- monoclinic TaNb$_{2}$Mo$_{3}$ (P2/m, #10), -0.5% biaxial strain in the (001) plane: DFT-r2SCAN maximum first-shell Mo–neighbour separation r$_{max}$ 2.835 angstrom, relative change in the (001) interplanar spacing 0.713 %
- Ru6Al4SiGe (C2/m), -1% uniaxial strain along [100]: DFT-PBEsol 589 nm reflectivity 31.33 %, refractive index at a wavelength of 589 nm 2.705, extinction coefficient at 589 nm 1.425, refractive index at a wavelength of 193 nm 2.845, extinction coefficient at 193 nm 1.508
- tetragonal Sc$_{2}$ZrCo$_{3}$ (P4/mmm, #123): DFT-PBEsol maximum local spin moment 0.477 Bohr magnetons, spin-orbit-induced magnetic anisotropy energy (positive for an easy axis) -0.001 meV atom⁻¹, E$_{MCA}$/V (easy axis positive) -0.006 MJ/m³, element-resolved orbital moment for the most magnetic element 0.018 Bohr magnetons, Voigt–Reuss–Hill shear modulus 60.05 GPa, Young's modulus (Voigt–Reuss–Hill average) 156.5 GPa
- orthorhombic ytterbium diiodide (Pnnm, #58): DFT-PBEsol volume 39 Å3/atom